Simulation summary

Compound, Space group, System, Theory, Remark, Result
reaction SiF3N(CH3)2* → N(CH3)2* + SiF3* on Ni-terminated δ-Ni2Si(100) (axes b < a < c), -, -, harmonic transition-state theory on r2SCAN+rVV10//rev-vdW-DF2, the same calculation in rev-vdW-DF2 missed its lab check on barriers; DFT didn't follow the whole path, log10 of the fraction of gas-phase collisions with the surface that lead to reaction at 300 °C -2.2
non-crystalline Ga-Zn oxide of metal composition Ga:Zn = 5:1, -, "O atom (neighbours Ga at 1.84 Å (which has 4 O), Ga at 1.89 Å (4 O), Ga at 1.92 Å (4 O); 2.33 Å from the defect) at an O vacancy (charge +2; the missing O was bonded to 3 Ga; nearest metals Ga at 1.9 Å, Ga at 2.2 Å, Ga at 2.3 Å, Ga at 3.0 Å and Ga at 3.5 Å), 1 eV broadening, energy scale calibrated to ZnO's measured peak", r2SCAN with a full core hole, not checked against measurements; a learned potential made the glass, "maximum cross-section σ_max of the 1st of 2 O K-edge absorption peaks 1.30 Mb; σ_peak (O K-edge, 2nd of 2 peaks) 0.93 Mb"
ordered In0.5Al0.5P, P-4m2, Ta_In, hybrid DFT (HSE06), a charge may not be stable, lower limit of the stable charge states -1 e
monoclinic HfO2(010) between TiN(001) electrodes with 7.5 more O per nm², -, "O vacancy (4.1 Å into the monoclinic HfO2(010) from the electrode's outer plane; nearest its centre are O at 0.2 Å, Hf at 2.0 Å and Hf at 2.0 Å) in a stack", PBEsol on r2SCAN geometries, atoms' shifts narrowly missed their lab check; one small model of the interface; includes a wider rearrangement of the stack; atoms move off their sites; the defect has rebonded away from its first site; a lower structure may be missing, initial-state contribution to the defect-induced O 1s binding-energy shift ΔE_B of an individual atom 3.5 Å from the defect center (algebraically lower of 2 distinct shifts at that distance) 0.03 eV; initial-state O 1s core-level shift (CLS) in binding energy due to the defect for a single atom at 3.5 Å from its centre (higher in value of 2 inequivalent sites there) 0.20 eV; initial-state shift in the 4f binding energy of one hafnium atom caused by the defect centered 3.5 Å away 0.08 eV; initial-state shift in the 1s binding energy of one oxygen atom caused by the defect centered 3.6 Å away 0.04 eV; initial-state shift in the 1s binding energy of one oxygen atom caused by the defect centered 3.7 Å away 0.02 eV
"Si0.5Ge0.5(100)-(2×1), each dimer atom carrying one H, after 3.3 HCl per nm² have adsorbed", -, 1.23 nm² cell, r2SCAN+rVV10, "a rebuilt layer, which a real surface needn't reach; one random arrangement of the alloy", back bonds broken per computational cell 5
HfSiO4, I41/amd, "nearest-neighbor Si_Hf–Vac_O pair, charge -2, C1 symmetry", RPBE at r2SCAN's lattice, -, average distance between the defect Si atom and 2 neighboring O atoms 1.953 Å
"the aqueous conversion of [Ce(C4H5NO4)(H2O)6]⁺ (tricapped trigonal prismatic, doublet, ligand bound by 1 amine N and 2 carboxyl O) to [Ce(C4H5NO4)(H2O)5]⁺ (dodecahedral, doublet, ligand bound by 1 amine N and 2 carboxyl O)", -, "balanced by liquid water; ligand, in any protonation state: L-aspartate", ωB97M-V/SMD//B3LYP-D4 with no outer waters, not checked against measurements, ΔG°(25 °C) 0.0 kJ mol⁻¹
"second saddle point on the aqueous H3PO4 pathway breaking the Ti-N bond of TiF3-NH2, a cluster model of a surface-oxidised nitride of Ti", -, "3 further explicit waters, etchant at 1 mol/L, a path on which the metal first binds the new group; at this point: H transfer", B3LYP-D4/C-PCM, -, Ti-N bond distance (bond to the leaving group) 2.199 Å; imag. freq. (abs. value) 330 1/cm
adsorbate-free Si0.75Ge0.25(001)-2×1, -, "band of the scissor of AsH2 bonded to Si (one mode per cell) at the reacting site after the step AsH3(g) → AsH2* + H* (at the two atoms of one dimer (bare Si and bare Si)), 2.4 nm² cell", DFT (PBEsol), not checked against measurements; the product may have lower forms, IR intensity per cell with the field normal to the surface 0.5 km/mol
"amorphous multicomponent oxide with In, Ga and Zn cations in a mole ratio of 1:1:2", -, "O atom (bonded to 2 In, 1 Ga and 1 Zn; 2.91 Å from the defect) at an O vacancy (charge 0; the missing O was bonded to 1 Ga and 3 Zn; nearest metals Ga at 1.4 Å, Zn at 1.7 Å, Zn at 1.7 Å, Zn at 2.3 Å and Zn at 3.3 Å)", DFT (r2SCAN), such values missed their lab check; a learned potential made the glass, ¹⁷O quadrupole coupling constant (C_Q) 2.43 MHz; η (EFG) 0.65
HfC, Fm-3m, "added Ir atom, having taken the site of one C, which it pushed off", DFT (r2SCAN), -, net Bader charge of iridium -1.33 e; local magnetic moment on Ir 0 μ_B; relaxation volume ΔV_rel 23.3 Å3; shortest Ir-C interatomic distance 2.06 Å; shortest Ir-Hf interatomic distance 2.53 Å
"hydroxylated α-Al2O3(0001), with 15.3 bridging OH per nm²", -, "band of the antisymmetric deformation of CH3 bonded to Si (6 modes per cell) at the reacting site before the step O-SiMe3* + TiCl4 → O-TiCl3* + SiMe3Cl (earlier: SiMe3(NMe2) binds at O-H and loses NMe2 as HNMe2), 1.4 nm² cell", r2SCAN+rVV10, not checked against measurements, IR intensity per cell with the field normal to the surface 9.4 km/mol
uncovered MgO(100) surface, -, "reaction AlMe3 → AlMe2* + Me* (dissociative adsorption), 1.41 nm² cell", r2SCAN+rVV10, -, transition-state interatomic distance of the Al–O bond made in the reaction 1.84 Å; transition-state interatomic distance of the C–Mg bond made in the reaction 2.19 Å; d(Al–C) at the TS (bond cleaved) 3.10 Å; lower bound on ν_imag at the transition state 145 1/cm
"amorphous multicomponent oxide with In, Ga and Zn cations in a mole ratio of 10:1:1", -, "mean spectrum of 8 random O atoms, defect-free, quenched sample 6, 1 eV broadening, energy scale calibrated to ZnO's measured peak", r2SCAN with a full core hole, such values missed their lab check; a learned potential made the glass, "photon energy at which the O K-edge absorption cross section first reaches 0.25 Mb 531.49 eV; center of gravity of the O K-edge absorption from 528 to 548 eV 538.28 eV; X-ray absorption peak energy E_p (O K edge, 1st of 2 peaks) 533.5 eV; O K-edge absorption peak energy (2nd of 2 peaks) 537.7 eV"
non-crystalline In-Ga oxide of metal composition In:Ga = 1:2, -, "O atom (bonded to 1 In and 2 Ga; 3.39 Å from the defect) at an O vacancy (charge +2; the missing O was bonded to 1 In and 3 Ga; nearest metals Ga at 1.8 Å, Ga at 2.3 Å, In at 2.8 Å, Ga at 3.2 Å and Ga at 3.5 Å)", DFT (r2SCAN), such values missed their lab check; a learned potential made the glass, ¹⁷O quadrupole coupling constant (C_Q) 6.55 MHz; η (EFG) 0.25
c-BN, -, "nearest-neighbor Be_B–Be_B pair, in its lowest form at each charge", HSEsol, the spin is unsure; not checked against measurements, "V_rel (q = 0) 5.2 Å3; minimum dE_f/dε over defect orientations for biaxial tensile strain in the (001) plane, charge state 0 -247 meV/%; largest (most positive or least negative) strain derivative of the formation energy among defect orientations, (001) biaxial tension, q = 0 -128 meV/%; strain sensitivity of the defect formation energy under [110] uniaxial tensile stress, signed minimum over orientations (q = 0) -140 meV/%; strain derivative of the defect formation energy for uniaxial stress along [110] (tensile strain positive), charge state 0, maximum over defect orientations 10 meV/%"
4H-SiC, P63mc, "nearest-neighbor P_Si–Vac_C pair, on the quasi-cubic site of C and the quasi-cubic site of Si, net spin 0 μB at charge +1 and 1 μB at charge 0, in a metastable form at charge +1", DD-r2SCAN, such values missed their lab check, photoluminescence linewidth at 0 K for recombination of a valence-band hole with the defect in charge state 0 0.37 eV
"one sulfur atom on free-standing monolayer hexagonal BN with a 21.8° tilt boundary made of pentagons and heptagons, with B–B bonds", -, "the relaxed defect's two sides differ, and one is called the upper, at the transition state for passing through", HSE06-D3(BJ) on r2SCAN+rVV10 geometries, bonds of the sheet break open; the gap may be that of the cell's other boundary, calculated Γ-point band gap (96-atom sheet supercell) 3.45 eV
HfN, Fm-3m, "interstitial iodine (I_i) diffusion, at rest I takes a site of N and pushes that atom out, under 1 bar each of HI and H2, as if the solution stayed dilute and no compound formed", PBEsol + harmonic transition-state theory on rescaled r2SCAN geometries and vibrations, "not checked against measurements; the lowest interstitial has a host atom off its site, which may take a high barrier to reach; the small cell strains the interstitial, raising its energy; the small cell strains the saddle, raising its energy; a lower path may have been missed; reaching this path from the most stable site may cost more", base-10 logarithm of the permeability in atoms per meter per second at 100 °C -220.1; base-10 logarithm of the permeability in atoms per meter per second at 400 °C -114.4; base-10 logarithm of the permeability in atoms per meter per second at 800 °C -65.2
"aluminum (100) surface, bare before adsorption, with 9.4 × 10¹⁴ S atoms/cm² adsorbed", -, "reaction H2S(g) → S(surface) + H2(g), 1.27 nm² cell", r2SCAN+rVV10, "this method missed its lab check; a rebuilt layer, which a real surface needn't reach", average ΔE of reaction over the coverage range from zero to the present coverage -1.81 eV
amorphous La2Hf2O7 network, -, "reaction La-O + NH3 → La-NH2 + H-O of one molecule with one La-O bond, at one 2.41 Å bond picked for a low transition state and for a low product, with the attacked La bonded to 6 O, and the leaving O to 1 Hf and 2 La at angles of 86° and 117° to the bond", r2SCAN on r2SCAN+rVV10 geometries, the same calculation in r2SCAN+rVV10 missed its lab check on reaction energies; a learned potential made the glass; other bonds change too; the search is unsure in glasses with a metal; the energy may include a settling of the glass, product-state energy with the free molecule plus empty glass as the zero of energy (negative = more stable) 0.13 eV
AlN, -, "nearest-neighbor Zn_Al–Vac_N pair, net spin 1 μB at charge -1 and 0 μB at charge -2", DFT (r2SCAN), one charge would lose its carrier to a band, configuration-coordinate difference ΔQ between the q = -1 and q = -2 equilibrium geometries 1.69 amu^½ Å; largest single-atom relaxation between charge states -1 and -2 0.14 Å
Mo, Im-3m, "Si adatom on the (110) surface, unreconstructed, with the step along [1-11], on the vicinal (5 4 -1) surface with terraces 11.5 Å wide, one Si per 8.1 Å of step, with Si in the terrace's middle, bonded to 2 Mo of the terrace", DFT (PBEsol), not checked against measurements; on a coarse k-mesh; may be a saddle, relative energy (lowest-energy mid-terrace site set to zero) 0.63 eV
RuAl, Pm-3m, "K_Ru, rich limits set by the pure elements or spontaneous vacancies, ignoring other compounds", DFT (r2SCAN), not checked against measurements; may not be converged with the cell's size, "solution energy of K under Ru-rich conditions, relative to bulk K 5.56 eV; solution energy of K under Al-rich conditions, relative to bulk K 4.13 eV"
reaction Al(C2H5)(Cp)* → Al(C2H5)* + (Cp)* on Al-terminated D023-ZrAl3(110), -, -, rev-vdW-DF2, this method puts whole depositions too far uphill, reaction energy with each species adsorbed separately -0.27 eV
the aqueous cleavage of the Sn-O bond of Sn(OH)3-OSn(OH)3 (a cluster model of SnO2) by HF2⁻, -, "4 further explicit waters, etchant at 1 mol/L, a path on which the metal first binds the new group", ωB97M-V/SMD//B3LYP-D4, "this method missed its lab check; the change with temperature is unreliable; the metal has fewer neighbors than in many solids, so may react far more easily than its film; the metal may hold too few waters; ωB97M-V's barriers on metals are below measured ones; forms with a further bridge, which can be much lower, were left out", Gibbs free energy barrier at 80 °C (largest rise from the reactants or any preceding minimum) 52.1 kJ mol⁻¹; log10 of the per-bond transition state theory rate in s⁻¹ at 80 °C in 1 M etchant 5.2
formation of SiH3* and H* from SiH4* on the Co/Si-terminated CoSi(100) slab with CO preadsorbed at a surface density of 3.4 nm⁻², -, 1.17 nm² cell, optB88-vdW//rev-vdW-DF2, not checked against measurements; it may split as it lands, reaction energy with each species adsorbed separately -0.21 eV
gas-phase RhCl3···GeH4 adduct formed prior to ligand exchange to RhHCl2 and GeH3Cl, -, singlet, ωB97M-V//ωB97X-D3(BJ), not checked against measurements; a ground state's spin is unsure, H − H(separated reactants) at 298 K -54.8 kJ mol⁻¹
pristine W(110), -, "C atom (in C8H23N4Zr; bonded to H and N, and to 3 W of the surface) of reacted Zr(NMe2)4 (split into C8H23N4Zr (on W) and H (on W)), coverage 0.88 per nm²", RPBE ΔSCF on r2SCAN+rVV10 geometries, not checked against measurements; other products may be lower, "core-level C 1s binding-energy shift (relative to C bonded to 3 H and N in gaseous Zr(NMe2)4, a mean over 8 such atoms, after adding the adsorbate-free surface's work function) -1.78 eV"
O vacancy close to the GaN(0001)/Al2SiO5 interface, -, "2.5 Å into the amorphous Al2SiO5 from interface 2, the N face, (000-1), of GaN against Al2SiO5, at a site bonded to 1 Al + 1 Si, Fermi level at the VBM of GaN, against O2 molecules", HISS, one site in one model; not converged with the cell's size; not checked against measurements, "formation energy, charge state +1 3.16 eV; formation energy, charge state 0 5.57 eV"
non-crystalline In-Ga oxide of metal composition In:Ga = 1:1, -, "O atom (bonded to 2 In and 1 Ga; 2.91 Å from the defect) at an O vacancy holding two H (charge +2; as one H on metal and a hydroxyl; the missing O was bonded to 2 In and 1 Ga; nearest metals Ga at 1.8 Å, In at 2.3 Å, In at 2.9 Å, In at 3.7 Å and Ga at 3.7 Å)", LAK on r2SCAN geometries, such values missed their lab check; a learned potential made the glass, ¹⁷O quadrupole coupling constant (C_Q) 4.66 MHz
the aqueous equilibrium [VO(C6H5O2)(OH)(H2O)2]⁺ + C6H6O2 ⇌ [VO(C6H5O2)2(H2O)2]⁺ + H2O, -, "ligand, in any protonation state: catecholate", PBE0-D3(BJ)/SMD//B3LYP-D4 with 12 explicit outer waters, "not checked against measurements, and ωB97M-V/SMD's mean absolute error on binding constants is 2.5 log units", log10 equilibrium constant (25 °C) 1.0